Simulation summary

## cubic RuSi [Pm-3m], lithium impurity atoms dissolved, element-rich limits at μ_i = μ_i(pure element) or where a vacancy formation energy reaches zero, other compounds neglected
optB86b-vdW on r2SCAN geometries results
remark: the same calculation in r2SCAN missed its lab check; may not be converged with the cell's size; this route is in doubt
equilibrium activation energy Q for diffusion via Si vacancies in the Ru-rich limit, measured from its lowest-energy site: 2.49 eV
activation energy for Si-vacancy-mediated diffusion at equilibrium under Si-rich conditions, referenced to the most stable site: 3.09 eV

## cubic NiSi2 [Fm-3m], calcium impurity atoms dissolved, element-rich limits at μ_i = μ_i(pure element) or where a vacancy formation energy reaches zero, other compounds neglected
PBEsol on r2SCAN geometries results
remark: the same calculation in r2SCAN missed its lab check
equilibrium activation energy Q for diffusion via Si vacancies in the Ni-rich limit, measured from its lowest-energy site: 0.75 eV
activation energy for Si-vacancy-mediated diffusion at equilibrium under Si-rich conditions, referenced to the most stable site: 1.43 eV